Simulation summary

With HSE06-D3(BJ)//r2SCAN+rVV10, we obtain for the etch step F2(g) → F (on a further Si) + F (on the site's neighbour Si), with none of the surface's bonds parted (the first reaction of F2 near the Si-Si back bond of (*Si)2(*SiH)SiH; doped with P; P in place of a subsurface Si, two bonds from the site) on H-terminated Si(100)-(2×1) (one H per dimer atom) (simulation box with 1.18 nm² in-plane area) (remark: for very heavy doping, and the dopant's effect is uncertain by about 0.1 eV; its electronic state is in doubt; its k-points omit Γ, so the gap may be too wide) a calculated post-reaction thin-slab bandgap (products adsorbed, surface states included) of 0.30 eV.
Calculations on XeF₂ on the (111) face of fluorinated bixbyite In₂O₃ with 3.4 bridging F/nm² (coverage 0.56 per nm², reacted: split into XeF (on O) and F (on In), 1 Xe-F bond opened) with HSE06-D3//r2SCAN+rVV10 (remark: not checked against measurements; other products may be lower) yield a reactive chemisorption energy, gas-phase reference (negative = exothermic) of -1.05 eV.
Calculations on B at a subsurface interstitial site of Ir(100) (B areal density 1.7 nm⁻², energetically preferred site in the top 2.15 Å of the solid) with rev-vdW-DF2 (remark: the real surface reconstructs, unlike this one; a host atom moved far off its site) yield a maximum relaxation distance of any host atom of 1.32 Å and a host-lattice strain energy of 2.26 eV.
With DFT-r2SCAN, we obtain for 3C-SiC (F-43m) with Tl on 6.25% of the Si sites (3.0×10²¹ cm⁻³) (periodic array of neutral dopants, at the undoped r2SCAN lattice, no spin-orbit coupling) (remark: not checked against measurements; its carriers are neither clearly free nor bound) an energy shift of the bottom of the conduction band on doping, with the cores of the host atoms lined up of 0.319 eV, a spectral weight retained by the conduction band edge of 87 % and a Tl contribution to the conduction band minimum of 6.3 %.